[rev-vdW-DF2] the reaction Rh(MeCp)* → Rh(cyclo[C(CH2)CHCHCHCH])* + H* on Rh(111) (remark: this method missed its lab check): activation barrier from the adsorbed reactant = 0.85 eV